## BiNaO<sub>2</sub> in #15
PBE results
min. optical phonon freq. at Γ (imag. as negative): 71.52 cm-1

## PtCoGe in F-43m
PET-OMat-S (machine-learned potential) results
min. optical phonon freq. at Γ (imag. as negative): 182.9 cm-1

## Br<sub>3</sub>Ru, freestanding sheet
PET-OMat-S (machine-learned potential) results
min. optical phonon freq. at Γ (imag. as negative): 68.04 cm-1

## Co<sub>2</sub>FeMnNi<sub>4</sub> in #25
MEAM (force field) results
min. optical phonon freq. at Γ (imag. as negative): 139.7 cm-1

## LaNO<sub>2</sub>Zr in #51
MACE-MPA-0+D3(BJ) (machine-learned potential) results
min. optical phonon freq. at Γ (imag. as negative): -234.7 cm-1

## Mg<sub>2</sub>O<sub>4</sub>Zr in #227
PBE results
min. optical phonon freq. at Γ (imag. as negative): 153.9 cm-1
ε<sub>∞</sub> (isotropic average): 3.635
directionally averaged long-wavelength refractive index: 1.907
double refraction (n<sub>e</sub> − n<sub>o</sub>): 0.000

## MgO<sub>2</sub>Zn in #31, +1% biaxial strain in the (001) plane
PBEsol results
min. optical phonon freq. at Γ (imag. as negative): 73.51 cm-1
ε<sub>∞</sub> (isotropic average): 3.696
directionally averaged long-wavelength refractive index: 1.923

## MgSe<sub>2</sub>Zn in #166
PET-MAD-S 1.6 (machine-learned potential) results
min. optical phonon freq. at Γ (imag. as negative): 64.09 cm-1

## Al3P2As in P3m1, +1.5% uniaxial strain along [0001]
PBEsol results
min. optical phonon freq. at Γ (imag. as negative): 75.59 cm-1

## AlCHfW in #160, on the lattice of WTiCAl
PBE results
min. optical phonon freq. at Γ (imag. as negative): 130.8 cm-1

## Ge<sub>2</sub>Ni<sub>2</sub>Y in #139
r2SCAN results
min. optical phonon freq. at Γ (imag. as negative): 73.65 cm-1

## As<sub>5</sub>BGa<sub>4</sub> in #160
GFN1-xTB (tight binding) results
min. optical phonon freq. at Γ (imag. as negative): 36.03 cm-1

## Ge<sub>4</sub>MoTi<sub>3</sub> in #146
MACE-MPA-0 (machine-learned potential) results
min. optical phonon freq. at Γ (imag. as negative): 83.05 cm-1

## As<sub>3</sub>Ga<sub>2</sub>In<sub>2</sub>P in #6
PBEsol results
min. optical phonon freq. at Γ (imag. as negative): 40.26 cm-1

## B<sub>2</sub>GeO<sub>6</sub>Pb in #148
PBEsol results
min. optical phonon freq. at Γ (imag. as negative): 87.99 cm-1

## KS<sub>2</sub>Y in #166
PBE results
min. optical phonon freq. at Γ (imag. as negative): 99.39 cm-1
ε<sub>∞</sub> (isotropic average): 4.783
directionally averaged long-wavelength refractive index: 2.187
double refraction (n<sub>e</sub> − n<sub>o</sub>): -0.284